Simulation summary

Formula	Space group	Theory	Incompressibility [GPa]
SrFeCO2	P4/mmm	CHGNet 0.3.0 (machine-learned potential)	89
CrMnSe2	Imm2	MACE-MPA-0 (machine-learned potential)	57
rock-salt yttrium arsenide	Fm-3m	GGA-PBE	77
InGaSb2	P3m1	PET-OMAD-S (machine-learned potential)	44
MgAgAs-type ScAuSn	-	GGA-PBE	90
Y2Sc3N5	C2/m	PET-MAD-S 1.6 (machine-learned potential)	167
BaSbPO2	P4/mmm	GGA-PBEsol	93
BaIn2P2	P63/mmc	GGA-PBEsol	54